r²SCAN+rVV10 run on clean TiN(100), surface Ti atom (bonded to 5 N and H; 0.1 Å below the adsorbate-free surface's top heavy atom; one of 3 alike) beside the adsorbed product of the step SiH3(NSi2H6) → SiH3* + NSi2H6*, 0.86 nm⁻² coverage (remark: the program warned about the relaxation's electronic state; the product may have lower forms) finished: shortest bond length Ti-N = 2.04 Å, longest bond length Ti-N = 2.15 Å, bond length Ti-H = 2.11 Å